formula	system	functional	remark	activation energy from the start of the reaction path [eV]	transition state energy with respect to the isolated reactants [eV]
α-cristobalite SiO2(101) with 4.9 single silanols per nm²	reaction O-GaEt2* + O3 → O-GaEt(OOOEt)* (oxidant's insertion; following O-H* + GaEt3 → O-GaEt2* + C2H6; the grafted Ga is bonded to one O and one OH of the surface), 1.63 nm² cell	rev-vdW-DF2//r2SCAN+rVV10	not checked against measurements; a barrierless path may exist; a higher saddle may lie on the way; one determinant describes ozone poorly; the saddle covers only a later part of the step	0.00	-0.71